Computed values

## TiAl10Ba3O20 in C2/m
r2SCAN shifted to the HSE06 gap results
onset of direct absorption at 1 per μm: 5.27 eV
calculated onset above band gap: 0.16 eV
onset of direct absorption at 10 per μm: 5.70 eV
direct absorption at 589 nm: 0.00 per μm
efficiency of an ideal solar cell 0.5 μm thick by direct absorption: 0.0 %